Simulation summary

We ran r²SCAN on AuCsCu$_5$P$_2$ (space group P4/mmm) and found that its volume per atom is 18.9 Å³/atom. We ran r²SCAN on Tb4Zr2N5 (space group R-3m) and found that its formation energy from the elements is -1.76 eV/atom. When a (01$\bar{1}$1) slab of F$_5$NaOY$_2$ (space group P3m1) is calculated with r²SCAN (remark: perhaps lowered by a distortion), the specific surface energy is 0.62 J/m^2. We ran r2SCAN+rVV10 on NdSb (space group Fm$\bar{3}$m) and found that its shear modulus is 38 GPa and its Young's modulus is 94 GPa.